Calculated properties

| Formula | Symmetry | Method | Result | lab value |
|---|---|---|---|---|
| SnCa7Ge12O32 | Cm | HSE06 | total magnetic moment per atom 0.00 μ_B/atom | - |
| GeS | I41/acd | r2SCAN+rVV10 | E_f -0.23 eV per atom | GeS (orthorhombic, Pnma): formation enthalpy -0.358 eV/atom |
| Ga4Fe3(1 1 -1) surface | C2/m | r²SCAN | work function 4.10 eV | - |
| Cu2BaSe2 | I4/mmm | r²SCAN | bulk modulus K 62 GPa | - |
| Ti3AuN2 | P63/mmc | r²SCAN | V/N 12.1 Å3/atom | - |
| Al3CuPd2 | P-3m1 | r²SCAN | E_f -0.69 eV per atom | - |
| Co3NiBe2Si2 | Pn-3m | r²SCAN | shear modulus μ 125 GPa; E-modulus 314 GPa | - |
| Nb5Cu4Rb11Te20 | P1 | r2SCAN+rVV10 | bulk modulus K 16 GPa | - |
| Hg6Ga2Se9 | P-4n2 | HSE06 | V/N 28.3 Å3/atom | - |
| Ca3SiO(1 1 0) surface | Pm-3m | PBEsol | surface energy γ 0.86 J/m² | - |
| CoNdSiF | P4/nmm | r²SCAN | density 6.62 g/cc; signed distance to the hull of all other phases (positive above) 44 meV/atom; electronic density of states at the Fermi level N(EF) 0.51 per eV per atom | - |
| LiVMoO6 | P2/m | r²SCAN | density 3.95 g/cc; signed distance to the hull of all other phases (positive above) 21 meV/atom; cohesive energy per atom 5.50 eV per atom | - |